Simulation summary

At the harmonic transition-state theory on rev-vdW-DF2 level, the reaction Al(C2H5)3* → Al(C2H5)2* + C2H5* on Al/Rh-terminated RhAl(110) precovered with 5.9 Cl per nm² (1.01 nm² cell) (remark: this method missed its lab check on clean surfaces' barriers; the saddle has no imaginary mode on a rigid slab; the layer rearranges into a higher form than its reference, and a lower one may exist; any barrier to entering the layer is left out; may be too fast, as any rise to the separated fragments isn't counted) shows a base-10 logarithm of the reaction probability per incident gas molecule at 300 °C, if not blocked by the layer of -1.7.
At the HSE level, a Si dangling bond (backed by three O) with As in place of the Si near the interface of SiO2 on Si0.75Ge0.25(110) strained to Si (4.3 Å into the amorphous SiO2 from interface 2) (remark: one site in one model; shallow levels aren't counted) shows a stable charge from the valence band maximum to the conduction band minimum of Si$_{0.75}$Ge$_{0.25}$ of 0.00 e.
At the LAK ΔSCF on r2SCAN geometries level, a hydroxyl's O at interstitial H (charge -1; with two electrons trapped on metals) in amorphous multicomponent oxide with In, Ga and Zn cations in a mole ratio of 10:1:1 (remark: a learned potential made the glass; without the cell's charged background, about 0.2 eV higher per unit of positive charge; most sites may ionize in a larger cell; some sites aren't minima in HSE06; most sites include a lasting rearrangement of the glass; most sites are probably less stable than at charge +1) shows an O 1s BE shift vs. the defect-free film's O mean (average of 30 sites) of 1.41 eV, an O 1s core-level binding energy shift relative to the O average in the defect-free film (minimum over 30 sites) of 0.53 eV, a ΔBE(O 1s) relative to the O mean in the defect-free film (max of 30 sites) of 2.33 eV, a mean O 1s core-level binding-energy shift over the 7 sites bonded to 2 In (relative to the O mean in the defect-free film) of 1.14 eV, an O 1s core-level shift (CLS) from the mean O 1s binding energy of the defect-free film, averaged over the 3 sites with 2 In and 1 Ga nearest neighbours of 1.09 eV and an O 1s core-level shift (CLS) from the mean O 1s binding energy of the defect-free film, averaged over the 8 sites with 2 In and 1 Zn nearest neighbours of 1.49 eV.
According to r²SCAN, an O atom (bonded to 1 Ga and 2 Zn; 3.28 Å from the defect) at an O vacancy (charge 0; the missing O was bonded to 1 In and 3 Zn; nearest metals In at 1.8 Å, Zn at 1.9 Å, Zn at 2.1 Å, Zn at 2.7 Å and Zn at 3.7 Å) in amorphous multicomponent oxide with In, Ga and Zn cations in a mole ratio of 5:1:6 (remark: such values missed their lab check; a learned potential made the glass) has a ¹⁷O C_Q of 4.95 MHz and a η (EFG) of 0.27.
According to r2SCAN+rVV10, a free-standing HfO$_{2}$ slab (parent phase: polar orthorhombic Pca21, orientation: (010), cation layers: 6) (polar axis c, 2×1 cell, bare, doped with 2 La for Hf and 1 O vacancy per 53 Å² cell, dopants in the middle layers) (remark: not checked against measurements; includes the doped film's leaving its phase) has a mean doping-induced bond-vector change in cation layer 1 from the face with the higher pre-doping vacuum level of 0.19 Å, a mean doping-induced bond-vector change in cation layer 2 from the face with the higher pre-doping vacuum level of 0.67 Å, a mean doping-induced bond-vector change in cation layer 3 from the face with the higher pre-doping vacuum level of 1.01 Å, a mean doping-induced bond-vector change in cation layer 4 from the face with the higher pre-doping vacuum level of 0.75 Å, a mean doping-induced bond-vector change in cation layer 5 from the face with the higher pre-doping vacuum level of 0.47 Å and a mean doping-induced bond-vector change in cation layer 6 from the face with the higher pre-doping vacuum level of 0.24 Å.
In experiments on W (Im-3m), the work function is 4.47 eV (polycrystal, clean filament, thermionic emission). At the GGA-PBEsol level, a (855)-oriented surface of W [Im$\bar{3}$m] (unreconstructed, vicinal to (211)) (remark: not checked against measurements) shows a work function φ of 4.30 eV.
According to PBEsol on HSE06 geometries, a vanadium atom occupying an Al lattice site in alpha-Al$_{2}$O$_{3}$ [R$\bar{3}$c] (charge 0, spin 1, about C3 symmetry, nucleus: O with 3 Al at 1.85 to 1.99 Å and 1 V at 2.03 Å, 2.03 Å from the atom with the most spin, mean of 3 alike) has a Fermi contact hyperfine coupling a$_{iso}$ of ¹⁷O of 0.51 MHz, an anisotropic ¹⁷O hyperfine coupling constant b (A∥ = a + 2b) of 0.90 MHz, a C$_{Q}$(¹⁷O) of 2.35 MHz and a site spin magnetisation (Voronoi-cell integration) of 0.018 electrons.
At the HSE level, an O atom (bonded to 3 Si at 1.81 to 1.84 Å; 0.4 Å from the defect's centre; 2.6 Å into the 4H-SiC from the interface) at a C vacancy (charge 0; 2.2 Å into the 4H-SiC from the interface) in a stack of SiO$_{2}$/4H-SiC(11$\bar{2}$0) interface (remark: one small model of the interface; atoms move off their sites) shows a net charge on O from ground-state IAO population analysis of -0.78 e.
At the HSE06 on r2SCAN geometries level, an O atom (bonded to 3 In and 1 Zn; 3.00 Å from the defect) at interstitial H (charge -1; as H on metal; nearest metals In at 1.8 Å, In at 1.8 Å, In at 3.2 Å, In at 3.5 Å and In at 3.6 Å) in amorphous In-Zn oxide (In:Zn = 2:1) (remark: such values missed their lab check; a learned potential made the glass; usually not the lowest form at this charge; includes a lasting rearrangement of the glass) shows a ¹⁷O C_Q of 3.79 MHz.
At the DD-PBE0 on HSE06 geometries level, F on O's site next to S on O's site in monoclinic HfO2 [P21/c] (charge 0, spin 1/2, on the O site with 3 Hf at a mean 2.08 Å and the O site with 3 Hf at a mean 2.08 Å, about C1 symmetry, nucleus: S with 4 Hf at 2.40 to 3.03 Å, 1 F at 2.63 Å and 2 O at 2.73 to 2.75 Å, part of the defect, 2.4 Å from the atom with the most spin) (remark: this charge is never the stable one; the isotropic part lacks core polarization) shows an A$_{iso}$(³³S) of -3.87 MHz and an anisotropic ³³S hyperfine parameter b (A∥ = a + 2b) of 0.43 MHz.
According to PW6B95-D3(BJ)//ωB97X-D3(BJ), the gas-phase abstraction NbH3Cp2 + Cl → NbH2Cp2 + HCl (remark: the same calculation in ωB97M-V missed its lab check on transition metals' reaction enthalpies) has a reaction enthalpy ΔH$_{r}$ (298 K) of -175.3 kJ/mol.
At the BEEF-vdW on rev-vdW-DF2 geometries level, an ordered monolayer of the carboxylic acid C13H10O2 (R-COOH → RCOO* + H*, R = biphenyl-4-yl, H* on a surface anion) on pristine AlN(10$\bar{1}$0) (4.32 molecules per nm², 2 per cell) (remark: this kind of calculation missed its lab check; such changes were mostly too negative) shows a ΔΦ (vacuum level shift, no band bending) of -1.28 eV.
According to r2SCAN+rVV10, Mg_2 cluster on the clean W-terminated WC(0001) surface (lowest flat-lying form) has a shortest Mg-Mg internuclear distance in the cluster of 3.01 Å, a shortest bond length to surface W of 2.75 Å, a cluster charge by Bader (QTAIM) partitioning of 2.20 e, a cluster net spin magnetic moment from Hirshfeld analysis of 0.0 Bohr magnetons and a cluster–support adhesion energy, E$_{adh}$ (gas-phase cluster fixed in the adsorbed geometry as reference, positive for binding) of 4.10 eV.
According to PBEsol on HSE06 geometries, the H interstitial complexed with a La atom occupying a Zr lattice site (H$_{\mathrm{i}}$–La$_{\mathrm{Zr}}$) in monoclinic ZrO$_{2}$ (charge +1, spin 1/2, about C1 symmetry, nucleus: Zr with 7 O at 2.03 to 2.32 Å, 3.95 Å from the atom with the most spin) (remark: a lower, rearranged state exists) has a quadrupolar coupling constant of ⁹¹Zr of 23.7 MHz and a site spin magnetisation (Voronoi-cell integration) of 0.007 electrons.
According to DD-PBE0 on HSE06 geometries, N on O's site next to N on O's site in HfSiO4 [I41/amd] (charge +1, spin 1/2, about C1 symmetry, nucleus: O with 1 Si at 1.62 Å and 2 Hf at 2.07 to 2.40 Å, 2.62 Å from the atom with the most spin) (remark: a lower, rearranged state exists) has a Fermi contact hyperfine coupling a$_{iso}$ of ¹⁷O of 1.30 MHz, an anisotropic ¹⁷O hyperfine coupling constant b (A∥ = a + 2b) of -4.98 MHz, a C$_{Q}$(¹⁷O) of -3.11 MHz and a site spin magnetisation (Voronoi-cell integration) of 0.028 electrons.
At the PBEsol with a finer k-mesh on r2SCAN+rVV10 geometries level, a shorted capacitor of polar (Pca21) ZrO2 (111) between Ru(0001) electrodes (6 cation planes thick, hcp Ru strained to fit the film, abrupt single-domain model, polarization counted from cubic fluorite, with 1 O added for each outermost cation at its top interface, polarized toward the top interface) (remark: the same calculation in HSE06 missed its lab check) shows an electron injection barrier at the electrode from which the polarization points away of 1.38 eV, a φ$_{Bn}$ at the interface where P points from the film into the electrode of 1.81 eV, a p-type SBH (polarization away from the interface) of 2.44 eV and a hole barrier height for polarization directed toward the interface of 2.01 eV.
At the DLPNO-CCSD(T)/CBS//B3LYP-D4 plus ωB97M-V/SMD solvation level, the wet-etch step in which aqueous H$_{3}$O⁺ cleaves the Si-Si bond of the Si cluster model SiH(SiH$_{3}$)F-SiH$_{3}$ by acid hydrolysis (3 further explicit waters, etchant at 1 mol/L, associative path) (remark: this method missed its lab check; no saddle was found, so a constrained structure stands in for it; probably too high, as the hydronium must stay beside the bond) shows a G(TS1) − G(separated reactants) for Si–O formation at 25 °C of 74.4 kJ/mol.
At the PW6B95-D3(BJ)//ωB97X-D3(BJ) level, the gas-phase oxidative addition Ir(Me-amd)(CO) + H2 → IrH2(Me-amd)(CO) (Me-amd: N,N'-dimethylacetamidinate) (remark: the same calculation in ωB97M-V missed its lab check on activation energies; a lower saddle may exist) shows a ΔH$_{TS}$ (298 K, singlet, step 2 of 2, vs. separated reactants) of -111.9 kJ/mol.
According to r2SCAN + Landauer transport, P on the Ni site at the (111) twin boundary in MnP-type NiSi (0.88 solute atoms per nm²) (remark: this method missed its lab check on pure metals' clean boundaries; may not be converged) has a Δγ$_{GB}$ (specific resistance change from the clean GB) of -0.14 fΩ m², a specific resistance of 1.41 fΩ m², a 1 − T̄ (T̄ = mean electron transmission probability) of 46.4 % and a Landauer conductance per unit area of 0.3281 ×10¹⁵ S/m².
According to r2SCAN+rVV10, the etch step (*NH)Si(CH3)3 + HF(g) → *NH2 + SiF(CH3)3(g) (HF breaking the last Si-N back bond) on (101)-oriented α-cristobalite SiO$_{2}$ with 4.9 single surface silanol groups per square nanometer (1.63 nm² cell) has a pre-reaction highest occupied energy level of the slab with respect to vacuum of -6.78 eV, a slab LUMO energy vs. vacuum before the reaction step of -1.37 eV, an E$_{HOMO}$ − E$_{vac}$ of the slab (after the step, any gaseous product desorbed) of -7.46 eV and a bottom of the slab's unoccupied states relative to vacuum at the end of the step, with any evolved gas removed of -1.42 eV.
According to ωB97M-V//ωB97X-D3(BJ), the gas-phase protolysis Ru(C2H5)Cp(CO)2 + CH3SH → Ru(CH3S)Cp(CO)2 + C2H6 has a ratio of the Eckart tunneling-corrected to the uncorrected rate constant for the highest TS at 100 °C of 1.9, a ratio of the Eckart tunneling-corrected to the uncorrected rate constant for the highest TS at 200 °C of 1.4, a ratio of the Eckart tunneling-corrected to the uncorrected rate constant for the highest TS at 300 °C of 1.3 and a ratio of the Eckart tunneling-corrected to the uncorrected rate constant for the highest TS at 400 °C of 1.2.
At the DD-RSH-CAM level, a Na atom occupying an Al lattice site (NaAl) in InAl$_{3}$As$_{4}$ [P$\bar{4}$3m] (an ordered alloy) (remark: a further charge may be stable) shows a most positive stable charge of 0.00 e and a lowest thermodynamically stable charge state of -2 e.
According to optB88-vdW on rev-vdW-DF2 geometries, an ordered monolayer of the thiol C8H18S (R-SH → RS* + H*, R = octyl, H* on a surface anion) on pristine MgO(100) (remark: this kind of calculation missed its lab check; at one density or more, protons moved, so the layer isn't quite the equation's product) has a most stable coverage by energy per molecule (among 3.25, 3.79 and 4.55) of 4.55 molecules/nm².
According to HSE06 on r2SCAN geometries, an O atom (bonded to 3 Ga at 1.84 to 1.97 Å) in amorphous oxide of Ga and Zn in the atomic ratio 5:1 (defect-free, quenched sample 6) (remark: such values missed their lab check; a learned potential made the glass) has a ¹⁷O C_Q of 6.49 MHz.